Simulation summary

Task: estimate the optB86b-vdW on r²SCAN geometries result for dissolved Fe in ZrC (space group Fm-3m) (rich limits set by the pure elements or spontaneous vacancies, ignoring other compounds) (remark: the same calculation in r2SCAN missed its lab check; this route is in doubt).
Answer: equilibrium activation energy Q for diffusion via Zr vacancies in the Zr-rich limit, measured from its lowest-energy site 10.04 eV and equilibrium activation energy for diffusion by the Zr vacancy mechanism, relative to its most stable site (C-rich limit) 8.80 eV